[WC] tetragonal BaPtSnGe2 (space group I4mm, no. 107): density of states N(E) averaged over approximately EF ± 0.2 eV = 0.370 states/eV per atom
[HSE06] AlB2-type MgB2 (space group P6/mmm), +1.5% uniaxial strain along [11-20]: density of states N(E) averaged over approximately EF ± 0.2 eV = 0.189 states/eV per atom, mean magnitude of the group velocity on the Fermi surface = 9.426 10⁵ m/s, elastic strain energy = 2.181 meV atom⁻¹, axial stress under uniaxial loading (tensile positive) = 6.475 GPa
[r2SCAN] tetragonal YHfZr2N (space group P4/mmm, no. 123), with the lattice vectors of ScHfZr2N: density of states N(E) averaged over approximately EF ± 0.2 eV = 0.882 states/eV per atom, Drude ħω_p (rms average over x, y and z) = 4.237 eV, unscreened plasma energy in the basal plane = 4.381 eV, c-axis unscreened plasma energy = 3.933 eV, mean ρ0 × λ over crystal directions = 10.83 10⁻¹⁶ Ω m², ρλ perpendicular to the c-axis = 10.03 10⁻¹⁶ Ω m²
[HISS] beta-Mg2P2O7 (space group C2/m) (remark: without LO-TO splitting): maximum zone-center phonon frequency (no LO-TO splitting) = 1196 cm⁻¹
[LDA] rhombohedral Mn (manganese) (space group R-3m, no. 166): density of states N(E) averaged over approximately EF ± 0.2 eV = 1.365 states/eV per atom, mean magnitude of the group velocity on the Fermi surface = 3.073 10⁵ m/s
[SevenNet-0 (machine-learned potential)] SrO2 (space group Pa-3): formation energy per atom = -1.87 eV atom⁻¹; vs expt.: SrO2 (I4/mmm): formation enthalpy = -153.6 kcal/mol (298 K)
[r2SCAN] TiAuZnGa (space group Pmmm) (remark: without LO-TO splitting): maximum zone-center phonon frequency (no LO-TO splitting) = 267 cm⁻¹
[HSE06] yuanjiangite (AuSn), +1% uniaxial deformation along [11-20]: density of states N(E) averaged over approximately EF ± 0.2 eV = 0.305 states/eV per atom, mean magnitude of the group velocity on the Fermi surface = 12.59 10⁵ m/s
[MACE-MPA-0 (machine-learned potential)] hexagonal Ba2Ag2SnAs (space group P-6m2, no. 187): volume per atom = 30.9 Å^3/atom
[evGW@r2SCAN] rock-salt CdS (space group Fm-3m), -1% biaxial strain in the (001) plane: calculated energy gap = 1.28 eV; vs expt.: unstrained CdS (P63mc): band gap = 2.42 eV (bulk)
[HSE06] cubic TiMnRhGe (space group F-43m, no. 216), (001) biaxial strain, ε = +0.8%: calculated energy gap = 0.96 eV
[r2SCAN] monoclinic Zr2GeSi2 (space group C2/c, no. 15): volume per atom = 17.3 Å^3/atom